B2 Be3 O6 (space group Cm, monoclinic) was studied in DFT-r2SCAN, where its bulk modulus B equals 206 GPa.
B4 C3 Mo3 Re2 (space group P$\bar{6}$m2, hexagonal) was studied in DFT-r2SCAN, where its bulk modulus B equals 356 GPa.
Within r2SCAN+rVV10, KZn2As2 (space group I4/mmm) is found to have a bulk modulus B of 37 GPa.
Within DFT-r2SCAN, CrMn (space group Pm-3m) is found to have a bulk modulus B of 84 GPa.
Within DFT-r2SCAN, 1T-LiTiS$_{2}$ (space group P$\bar{3}$m1, trigonal) (spin polarisation off) is found to have a bulk modulus B of 70 GPa.
Within DFT-r2SCAN, Be2 Fe2 Si1 (space group I4/mmm, tetragonal) (spin polarisation off) is found to have a bulk modulus B of 210 GPa.
Within r2SCAN+U, Al3 Co5 O12 (space group C2/m, monoclinic) is found to have a bulk modulus B of 228 GPa.
Within DFT-PBE, Al1 Cu1 Sc1 (space group Cmcm, orthorhombic) is found to have a bulk modulus B of 98 GPa.
Within r2SCAN+U, F8 H2 Mn5 (space group Pmn2$_{1}$, orthorhombic) is found to have a bulk modulus B of 81 GPa.
Within DFT-r2SCAN, GdZrAs (space group I4/mmm) is found to have a bulk modulus B of 91 GPa.
Within r2SCAN+rVV10, Na3Ni11Co3O28 (space group P1) is found to have a bulk modulus B of 69 GPa.
Lu2 Mn1 O6 Zn1 (space group P2$_{1}$/c, monoclinic) was studied in DFT-r2SCAN, where its bulk modulus B equals 197 GPa.
Ag1 O2 (space group P4$_{2}$/mnm, tetragonal) was studied in DFT-PBE, where its bulk modulus B equals 130 GPa.
Al1 B4 Li1 (space group Immm, orthorhombic) was studied in DFT-PBE, where its bulk modulus B equals 158 GPa.
Within r2SCAN+rVV10, Mg3 Mn1 O4 (space group Pmmn, orthorhombic) is found to have a bulk modulus B of 138 GPa.
C1 Hf1 N1 Ti1 (space group R3m, rhombohedral) was studied in DFT-r2SCAN, where its bulk modulus B equals 264 GPa.
Within DFT-r2SCAN, Ag3 Ba2 In3 Pd4 (space group Cmmm, orthorhombic) is found to have a bulk modulus B of 75 GPa.
Within DFT-r2SCAN, Cu1 Ga2 Y1 Zr2 (space group Cmcm, orthorhombic) is found to have a bulk modulus B of 96 GPa.
Within DFT-r2SCAN, L10 PtCd is found to have a bulk modulus B of 159 GPa.
Within DFT-r2SCAN, Al1 F4 Li1 (space group P2/c, monoclinic) is found to have a bulk modulus B of 68 GPa.
Bi1 Ca1 Cs1 (space group P4/nmm, tetragonal) was studied in r2SCAN+rVV10, where its bulk modulus B equals 18 GPa.
Mo1 N2 Nb1 (space group P6$_{3}$/mmc, hexagonal) was studied in DFT-r2SCAN, where its bulk modulus B equals 349 GPa.
Within DFT-r2SCAN, Ag1 Gd1 Sb2 (space group P4/nmm, tetragonal) is found to have a bulk modulus B of 69 GPa.
Within DFT-r2SCAN, In1 Ni4 Sc1 (space group F$\bar{4}$3m, cubic) is found to have a bulk modulus B of 164 GPa.